DFT results

Zr2O2N in P-3m1 by r²SCAN => net moment 0.0 μB/atom
Ni2TaSi in P63/mmc, (10-16) surface, no spin by GGA-PBEsol => surface energy 2.9 J/m2
CsNbTe3 in P63/mmc by r²SCAN+rVV10 => bulk modulus 21 GPa
ZrAlSi in Cmcm, elements: metals by r²SCAN => energy of the cheapest swap of two unlike atoms -0.03 eV
Ra3GaN3 in P4/mmm, (1 1 0) surface plane by r²SCAN => ionization energy 2.1 eV
FeCoSi2 in P21, (1 0 0) surface plane by the study of a molecule's splitting in DFT (RPBE, on a path from the gas that only a learned potential relaxed) (remark: on (100)) => barrier to splitting gaseous H2 in RPBE 0.00 eV
Ni2Pd3Pt5 in P4/mmm by r²SCAN => density 16.36 g/cm³, energy above competing phases 34 meV/atom, cohesive energy 5.07 eV/atom, states at Fermi level 1.07 per eV per atom
LuIn3O6 in R32 by r²SCAN => density 7.86 g/cm³, energy above competing phases 33 meV/atom, cohesive energy 5.15 eV/atom
NiGe2 in Fm-3m by r²SCAN => volume 15 Å³/atom
Hf7AsO16 in P1 by r²SCAN => volume 11 Å³/atom
KZn8GaAl10S24 in P1, (0 1 -1) surface plane by r²SCAN => surface energy 0.6 J/m2
Pr2PdTiO7 in Imma by GGA-PBEsol (remark: 4f moments left out) => net moment 0.0 μB/atom
Al5GeP4 in R3m by GGA-PBEsol => calculated band gap 0.0 eV
Ra3SnSi3Se in Cc, (0 1 1) surface plane by r²SCAN+rVV10 => surface energy 0.7 J/m2
BiBO3 in P21/c by a fit to the RPA's screening (on r²SCAN's bands) => inverse range of the screening 1.33 Å⁻¹
Bi4Fe8O19 in P2/m by r²SCAN+U => density 6.63 g/cm³, energy above competing phases 34 meV/atom
MgRh3B in Pm-3m by r²SCAN+rVV10 => density 8.53 g/cm³, energy above competing phases 64 meV/atom, cohesive energy 5.50 eV/atom, states at Fermi level 0.63 per eV per atom
NiRh3 in P63/mmc by r²SCAN => shear modulus 102 GPa, Young's modulus 269 GPa
Ca16La7BeSb8O48 in P1 by r²SCANh (remark: the magnetic order is undecided) => largest atomic moment 0.62 μB
zinc-blende cadmium sulphide in F-43m by r²SCAN+rVV10 => density 4.80 g/cm³, cohesive energy 2.97 eV/atom; vs observed: density = 4.826 g/cm³ (sphalerite); CdS (P63mc): cohesive energy = 2.84 eV per atom (heats of formation)
Ga2AlS4 in R-3m by r²SCAN+rVV10 => bulk modulus 40 GPa
Cr2Zr2TiO12 in Pbcn by r²SCAN => static permittivity 12
Ba9Nb7F53 in P1 by HSE => calculated least direct gap 5.87 eV
zinc uranate in P21/c by r²SCAN => bulk modulus 123 GPa